Q: What does Tersoff (force field) give for tetragonal ordered Ge<sub>0.75</sub>Si<sub>0.25</sub> in No. 115 (+1.5% strain along the [100] axis, no transverse cell relaxation)?
A: The elastic strain energy is 2.485 meV per atom and the uniaxial tensile stress (negative in compression) is 2.400 GPa.

Task: estimate the PET-MAD-S 1.6 (machine-learned potential) result for low quartz (silicon(IV) oxide) (under biaxial strain of +1.2% in the (10-10) plane).
Answer: elastic strain energy 1.223 meV per atom and ⟨σ<sub>∥</sub>⟩ (tension positive) 1.281 GPa

Q: What does PBE give for orthorhombic ordered Hf<sub>0.5</sub>Zr<sub>0.5</sub>O<sub>2</sub> in No. 59 (under biaxial strain of +0.8% in the (001) plane)?
A: The elastic strain energy is 2.231 meV per atom and the ⟨σ<sub>∥</sub>⟩ (tension positive) is 4.273 GPa.

Q: What does PET-MAD-S 1.6+D3(BJ) (machine-learned potential) give for WSSe in P-3m1 (+1% biaxial strain in the (0001) plane)?
A: The elastic strain energy is 3.305 meV per atom and the ⟨σ<sub>∥</sub>⟩ (tension positive) is 2.716 GPa.

Q: What does PBEsol give for rhombohedral indium gallium oxide InGaO<sub>3</sub> in No. 148 (under biaxial strain of +1.6% in the (0001) plane)?
A: The elastic strain energy is 6.268 meV per atom and the ⟨σ<sub>∥</sub>⟩ (tension positive) is 5.766 GPa.

Task: estimate the SevenNet-l3i5 (machine-learned potential) result for trigonal niobium molybdenum nitride NbMo<sub>7</sub>N<sub>8</sub> in No. 156 (-1% [0001] uniaxial strain).
Answer: elastic strain energy 1.348 meV per atom and uniaxial tensile stress (negative in compression) -4.061 GPa

Task: estimate the PET-OMAD-S (machine-learned potential) result for monoclinic hafnium zirconium tantalum nitride Hf<sub>3</sub>ZrTa<sub>2</sub>N<sub>6</sub> in No. 5 (+2.4% [001] uniaxial strain).
Answer: elastic strain energy 6.358 meV per atom and uniaxial tensile stress (negative in compression) 7.583 GPa

Q: What does PET-OMat-S (machine-learned potential) give for monoclinic hafnium titanium nickel silicide HfTi<sub>2</sub>Ni<sub>2</sub>Si<sub>3</sub> in No. 6 (under biaxial strain of +3% in the (001) plane)?
A: The elastic strain energy is 11.20 meV per atom and the ⟨σ<sub>∥</sub>⟩ (tension positive) is 3.830 GPa.